Computed values

When a Zn atom (bonded to 3 O; 2.57 Å from the defect) at an O vacancy (charge 0; the missing O was bonded to 2 In and 2 Zn; nearest metals In at 1.8 Å, In at 2.2 Å, Zn at 2.5 Å and Zn at 2.6 Å) in low-density amorphous InGaZnO4 (5.24 g/cm³) is calculated with r2SCAN (remark: not checked against measurements; a learned potential made the glass; with the core hole its sign may differ), the initial-state contribution to the Zn 1s binding energy shift from the average over Zn atoms in the defect-free film is 0.66 eV and the initial-state Zn 1s core-level binding energy shift relative to the same atom in the defect-free structure is -0.14 eV.